According to DFT (r2SCAN), AlBaGeH [P3m1] has an average QTAIM atomic volume of Ba of 27.0 Å3, an average QTAIM atomic volume of Al of 9.7 Å3, an average QTAIM atomic volume of Ge of 39.3 Å3 and an average QTAIM atomic volume of H of 10.1 Å3.

At the DFT (r2SCAN) level, RuCo2YC [P4/mmm] shows an average QTAIM atomic volume of Y of 13.0 Å3, an average QTAIM atomic volume of Co of 12.7 Å3, an average QTAIM atomic volume of Ru of 16.9 Å3 and an average QTAIM atomic volume of C of 8.9 Å3.

At the r2SCAN+U level, CrPaZrO6 [P-31c] shows an average QTAIM atomic volume of Cr of 8.7 Å3, an average QTAIM atomic volume of Pa of 15.7 Å3, an average QTAIM atomic volume of Zr of 10.2 Å3 and an average QTAIM atomic volume of O of 12.9 Å3.

At the DFT (r2SCAN) level, Ag3MgSc2 [P-3m1] shows an average QTAIM atomic volume of Sc of 11.9 Å3, an average QTAIM atomic volume of Mg of 6.6 Å3 and an average QTAIM atomic volume of Ag of 28.4 Å3.

At the DFT (r2SCAN) level, Ni2LaGeAs [P4/nmm] shows an average QTAIM atomic volume of La of 20.2 Å3, an average QTAIM atomic volume of Ni of 13.7 Å3, an average QTAIM atomic volume of Ge of 17.1 Å3 and an average QTAIM atomic volume of As of 19.8 Å3.

According to DFT (r2SCAN), AuCu4Sr2Sb3 [P-4m2] has an average QTAIM atomic volume of Sr of 19.1 Å3, an average QTAIM atomic volume of Cu of 16.1 Å3, an average QTAIM atomic volume of Au of 25.2 Å3 and an average QTAIM atomic volume of Sb of 29.2 Å3.

At the DFT (r2SCAN) level, Ag7YF12 [P-1] shows an average QTAIM atomic volume of Ag of 18.2 Å3, an average QTAIM atomic volume of Y of 12.4 Å3 and an average QTAIM atomic volume of F of 14.0 Å3.

According to DFT (r2SCAN), CuPt2Hf [Pmmn] has an average QTAIM atomic volume of Hf of 11.8 Å3, an average QTAIM atomic volume of Pt of 19.2 Å3 and an average QTAIM atomic volume of Cu of 11.7 Å3.

According to r2SCAN+rVV10, TiBa2Se4 [P21/m] has an average QTAIM atomic volume of Ba of 27.9 Å3, an average QTAIM atomic volume of Ti of 10.8 Å3 and an average QTAIM atomic volume of Se of 37.6 Å3.

According to r2SCAN+rVV10, rhombohedral BS has an average QTAIM atomic volume of B of 5.1 Å3 and an average QTAIM atomic volume of S of 22.4 Å3.

At the DFT (r2SCAN) level, Pd5InBi2 [I4/mmm] shows an average QTAIM atomic volume of Pd of 17.8 Å3, an average QTAIM atomic volume of In of 16.2 Å3 and an average QTAIM atomic volume of Bi of 21.9 Å3.

According to r2SCAN+U, CrFeRb2F6 [I4/mmm] has an average QTAIM atomic volume of Rb of 23.1 Å3, an average QTAIM atomic volume of Fe of 9.5 Å3, an average QTAIM atomic volume of Cr of 10.5 Å3 and an average QTAIM atomic volume of F of 14.1 Å3.

According to DFT (r2SCAN), FeCrVNb [F-43m] has an average QTAIM atomic volume of Nb of 15.2 Å3, an average QTAIM atomic volume of V of 11.5 Å3, an average QTAIM atomic volume of Cr of 14.1 Å3 and an average QTAIM atomic volume of Fe of 14.8 Å3.

According to DFT (r2SCAN), Ir2VTiCa [I-4m2] has an average QTAIM atomic volume of Ca of 13.3 Å3, an average QTAIM atomic volume of Ti of 10.5 Å3, an average QTAIM atomic volume of V of 11.7 Å3 and an average QTAIM atomic volume of Ir of 29.0 Å3.

According to DFT (r2SCAN), Ga4Ag3Mg2 [C2/m] has an average QTAIM atomic volume of Mg of 6.1 Å3, an average QTAIM atomic volume of Ag of 21.3 Å3 and an average QTAIM atomic volume of Ga of 20.2 Å3.

At the DFT (r2SCAN) level, CrFe2Ge [F-43m] shows an average QTAIM atomic volume of Fe of 11.8 Å3, an average QTAIM atomic volume of Cr of 10.8 Å3 and an average QTAIM atomic volume of Ge of 15.6 Å3.

At the r2SCAN+rVV10 level, ordered Ba0.5Ca0.5As [P-62m] shows an average QTAIM atomic volume of Ba of 28.7 Å3, an average QTAIM atomic volume of Ca of 16.1 Å3 and an average QTAIM atomic volume of As of 39.6 Å3.

According to DFT (r2SCAN), ordered Rb1.5Na0.5SeO3 [P-3m1] has an average QTAIM atomic volume of Rb of 25.9 Å3, an average QTAIM atomic volume of Na of 8.9 Å3, an average QTAIM atomic volume of Se of 20.5 Å3 and an average QTAIM atomic volume of O of 17.4 Å3.

According to DFT (r2SCAN), SnRuMg2 [P63/mmc] has an average QTAIM atomic volume of Mg of 6.9 Å3, an average QTAIM atomic volume of Ru of 35.5 Å3 and an average QTAIM atomic volume of Sn of 28.0 Å3.

According to DFT (r2SCAN), AlCu5Ni6 [Immm] has an average QTAIM atomic volume of Ni of 11.9 Å3, an average QTAIM atomic volume of Cu of 11.1 Å3 and an average QTAIM atomic volume of Al of 5.2 Å3.

At the DFT (r2SCAN) level, orthorhombic CuS [Cmcm] shows an average QTAIM atomic volume of Cu of 13.2 Å3 and an average QTAIM atomic volume of S of 20.3 Å3.

At the r2SCAN+U level, Li4Ni2H3P4O16 [P1] shows an average QTAIM atomic volume of Li of 3.0 Å3, an average QTAIM atomic volume of Ni of 8.5 Å3, an average QTAIM atomic volume of H of 1.8 Å3, an average QTAIM atomic volume of P of 2.8 Å3 and an average QTAIM atomic volume of O of 14.9 Å3.

According to DFT (r2SCAN), PdAs2O6 [P-31m] has an average QTAIM atomic volume of Pd of 14.4 Å3, an average QTAIM atomic volume of As of 5.9 Å3 and an average QTAIM atomic volume of O of 11.5 Å3.

According to r2SCAN+rVV10, YNa3Sb2Te6 [C2/m] has an average QTAIM atomic volume of Na of 10.2 Å3, an average QTAIM atomic volume of Y of 16.6 Å3, an average QTAIM atomic volume of Sb of 24.7 Å3 and an average QTAIM atomic volume of Te of 46.3 Å3.

According to DFT (r2SCAN), SnHf2Y [Cmcm] has an average QTAIM atomic volume of Y of 18.2 Å3, an average QTAIM atomic volume of Hf of 20.9 Å3 and an average QTAIM atomic volume of Sn of 39.7 Å3.

At the r2SCAN+U level, CsRbNpO4 [I4mm] shows an average QTAIM atomic volume of Cs of 34.2 Å3, an average QTAIM atomic volume of Rb of 26.5 Å3, an average QTAIM atomic volume of Np of 14.0 Å3 and an average QTAIM atomic volume of O of 15.6 Å3.

At the r2SCAN+rVV10 level, PtLa4PTe2 [P2/m] shows an average QTAIM atomic volume of La of 23.3 Å3, an average QTAIM atomic volume of Pt of 35.8 Å3, an average QTAIM atomic volume of P of 33.1 Å3 and an average QTAIM atomic volume of Te of 42.0 Å3.

At the DFT (r2SCAN) level, Ga2PdLu [Cmcm] shows an average QTAIM atomic volume of Lu of 14.9 Å3, an average QTAIM atomic volume of Pd of 21.0 Å3 and an average QTAIM atomic volume of Ga of 17.3 Å3.

According to r2SCAN+rVV10, C4H6DyFO6 [C2/m] has an average QTAIM atomic volume of Dy of 12.7 Å3, an average QTAIM atomic volume of H of 4.3 Å3, an average QTAIM atomic volume of C of 6.3 Å3, an average QTAIM atomic volume of O of 14.8 Å3 and an average QTAIM atomic volume of F of 13.5 Å3.

At the DFT (r2SCAN) level, CuNi4Ti [F-43m] shows an average QTAIM atomic volume of Ti of 9.7 Å3, an average QTAIM atomic volume of Ni of 11.8 Å3 and an average QTAIM atomic volume of Cu of 12.6 Å3.

According to DFT (r2SCAN), Al4Pd2RhLa [R-3m] has an average QTAIM atomic volume of La of 25.4 Å3, an average QTAIM atomic volume of Rh of 22.8 Å3, an average QTAIM atomic volume of Pd of 26.6 Å3 and an average QTAIM atomic volume of Al of 10.7 Å3.

At the DFT (r2SCAN) level, KTlCr2O8 [P-3] shows an average QTAIM atomic volume of K of 19.7 Å3, an average QTAIM atomic volume of Tl of 15.2 Å3, an average QTAIM atomic volume of Cr of 7.4 Å3 and an average QTAIM atomic volume of O of 17.2 Å3.